Computed values

r²SCAN predicts that LaSc2Zn (space group P4/mmm) has a La 5d PDOS at E_F (states/eV/La atom) of 0.68, a La 4f PDOS at E_F (states/eV/La atom) of 0.10, a Sc 3d PDOS at E_F (states/eV/Sc atom) of 0.69 and a Zn 3d PDOS at E_F (states/eV/Zn atom) of 0.009.